Calculated properties

crystal, functional, remark, thermodynamic threshold (T = 0 K) [eV]
gas-phase dissociative ionization e⁻ + GeF4(NMe3) → GeF3(NMe3)⁺ + F + 2 e⁻, B2GP-PLYP-D3(BJ)//ωB97X-D3(BJ), not checked against measurements, 11.51
neutral loss of NCO on electron ionization of gaseous MoCl5(NCO) (products: MoCl5⁺ + NCO + 2 e⁻), PBE0-D3(BJ)//ωB97X-D3(BJ), not checked against measurements, 10.84
the gas-phase dissociative ionization e⁻ + WSCl → WS + Cl⁺ + 2 e⁻, r2SCAN-D4//ωB97X-D3(BJ), not checked against measurements; a ground state's spin is unsure, 18.20
gas-phase EI fragmentation pathway GaH(PH3) + e⁻ → Ga(PH3) + H⁺ + 2e⁻, CCSD(T)//ωB97X-D3(BJ), not checked against measurements, 16.43
"dissociative electron ionisation of isolated Ir(CO)2(NO) (products: Ir(CO)(NO), CO⁺, 2 e⁻)", B2GP-PLYP-D3(BJ)//ωB97X-D3(BJ), not checked against measurements, 15.39
gas-phase dissociative electron attachment e⁻ + SiH2Et2 → SiHEt2 + H⁻, ωB97M-V//ωB97X-D3(BJ), not checked against measurements, 3.24
the gas-phase ion-pair formation e⁻ + GaH(OMe) → GaH⁺ + OCH3⁻ + e⁻, B2GP-PLYP-D3(BJ)//ωB97X-D3(BJ), not checked against measurements, 9.27
gas-phase dissociative electron attachment e⁻ + IrCp(CO)2 → IrCp(CO)⁻ + CO, ωB97M-V//ωB97X-D3(BJ), not checked against measurements, 1.28